First-principles data

Within PBEsol, GeNiPtSi (space group Pmm2) (at 7.5 GPa) (remark: without LO-TO splitting) is found to have a highest-frequency Γ mode without LO–TO splitting of 408 cm-1.
Within HSE06, Ga$_3$Ir$_2$Pd (space group P4/mmm) (remark: without LO-TO splitting) is found to have a highest-frequency Γ mode without LO–TO splitting of 253 cm-1.
F$_6$LiP (space group Fm$\bar{3}$m) was studied in HSE06 (remark: without LO-TO splitting), where its highest-frequency Γ mode without LO–TO splitting equals 837 cm-1.
Within r2SCAN+D3(BJ), Br$_3$Sb (space group P$\bar{1}$) (remark: without LO-TO splitting) is found to have a highest-frequency Γ mode without LO–TO splitting of 228 cm-1.
Within r²SCAN, NiTi$_2$W (space group Fm$\bar{3}$m) (remark: without LO-TO splitting) is found to have a highest-frequency Γ mode without LO–TO splitting of 280 cm-1.
LaMoN3 (space group Ama2) (on the lattice of YMoN3) was studied in r²SCAN (remark: without LO-TO splitting), where its highest-frequency Γ mode without LO–TO splitting equals 967 cm-1.
NaVNiAs2 (space group I-4m2) was studied in PBEsol (remark: without LO-TO splitting), where its highest-frequency Γ mode without LO–TO splitting equals 322 cm-1.
AsBiSb$_2$Y$_4$ (space group Cmmm) (-2.4% biaxial strain in the (001) plane) was studied in MACE-MPA-0 (machine-learned potential) (remark: without LO-TO splitting), where its highest-frequency Γ mode without LO–TO splitting equals 200 cm-1.